Computed values

We ran r2SCAN on Ga1 Ni2 S3(010) surface [Cc] (16.2 Å film) and found that its surface energy per unit area is 0.6 J/m².
When As1 P5 Y6(010) surface [C2/m] (11.9 Å film) is calculated with PBEsol, the density of electronic states g(E) within roughly 0.2 eV on either side of the Fermi level is 0.194 states/eV per atom.
When Zn2Mo3O8 [P63mc] is calculated with HSE06 (remark: doubtful: this method may have relaxed the cell to another structure than the given one), the ΔEf is -1.8 eV/atom.
When Ge3 Sn1(001) surface [Cmcm] (4.2 Å film, hydrogen-capped) is calculated with HISS, the calculated minimum direct energy gap is 2.860 eV.
We ran rev-vdW-DF2 on tin incorporated on the niobium sublattice (Sn_{Nb}) (site 2 of 2) in NbSe2 (niobium diselenide) [P63/mmc] (1 in 12) and found that its lattice parameter a is 3.489 Å, its unit-cell parameter c is 25.00 Å, its average of the 6 shortest interatomic distances from the doping site is 2.798 Å and its change in average atomic volume is 2.495 %.
When a neutral palladium-on-indium antisite (Pd_{In}) in Cr1 In1 Pd6 [P4/mmm] (32-atom cell) is calculated with LDA, the density of electronic states g(E) within roughly 0.4 eV on either side of the Fermi level is 1.041 states/eV per atom, the total magnetic moment per cell is 0.000 μ_B and the highest spin moment of any atom is 2.943 μ_B.
When a (11-20)-cut slab of Al2 La1 Y4 (about 8 Å thick (on the ordered crystal's own axes), with In for the outermost Al) is calculated with PBEsol, the mean distance to the closest neighbouring atom is 3.092 Å, the height difference Δz between the highest and lowest atoms is 5.683 Å and the distance from a substituted site to the nearest host atom in the film is 3.052 Å.
We ran MS0 on O4 W1 Zr1(110) surface [I41/amd] (5.2 Å film) and found that its calculated band gap is 0.0 eV.
When Hf1 Ni5 [F-43m] is calculated with rVV10, the calculated band gap is 0.0 eV.
When ScMoC2 [P63/mmc] is calculated with PBEsol, the volume per atom is 11 Å³ per atom.
When a neutral Pd vacancy (12-fold site) in NpPd5Al2 [Fmmm] (32-atom cell) is calculated with MS0, the density of electronic states g(E) within roughly 0.4 eV on either side of the Fermi level is 0.680 states/eV per atom, the total magnetic moment per cell is 0.036 μ_B and the highest spin moment of any atom is 3.166 μ_B.
When Co1 Fe5 Pd2 Pt2 [Pmm2] is calculated with PET-OMat-S (machine-learned potential), the ΔEf is -0.1 eV/atom.
We ran HSE06 on Ba3 Ca1 N2 Sb2 Zn2 [Pm] and found that its calculated band gap is 1.0 eV.
We ran HSE06 on F6 Ni1 Rh1(10-10) surface [R-3] (5.7 Å film) (remark: doubtful: this k-mesh is coarse for a metal) and found that its valence band maximum below the vacuum level is 9.8 eV.
When Ir3 Ta1(0001) surface [R-3m] (11.1 Å film) is calculated with HSE06, the density of electronic states g(E) within roughly 0.2 eV on either side of the Fermi level is 0.481 states/eV per atom.
We ran SOGGA on Ag substituting for Pd (site 4 of 4) in YPd9In2 [P4/mmm] (1 in 18) and found that its density of electronic states g(E) within roughly 0.4 eV on either side of the Fermi level is 0.646 states/eV per atom.
When As2 In2 O1 Rb2 [C2/m] is calculated with MACE-MPA-0+D3(BJ) (machine-learned potential), the bulk modulus K is 33 GPa.
We ran HSE06 on a nanosheet of Ga3 S1 Se1 Te1 (remark: doubtful) and found that its electron affinity is 3.5 eV.
We ran LAK on Ba2 Pd1 Pt1(010) surface [P21/m] (6.9 Å film) and found that its electron affinity is 2.6 eV.
We ran HSE06 on a (010) film of Ca2Ga3Al (about 9 Å thick (on the ordered crystal's own axes)) and found that its calculated band gap is 0.0 eV.
When Cu1 Ti1 Zr1(100) surface [P4/nmm] (4.6 Å film) is calculated with HISS, the WF is 3.6 eV.
When sulfur incorporated on the bromine sublattice (S_{Br}) (site 3 of 4) in Br12 C1 Sc7 [R3] (1 in 24) is calculated with r2SCAN, the density of electronic states g(E) within roughly 0.4 eV on either side of the Fermi level is 0.412 states/eV per atom.
When the (100) surface of Pt4CuAl3 [Fmmm] (9.9 Å film) is calculated with PET-OMAD-S (machine-learned potential), the surface energy per unit area is 1.7 J/m².
We ran r2SCAN on In substituting for Zn in Ca3Zn2As4 [C2/m] (1 in 8) and found that its energy of substitution is 0.4 eV.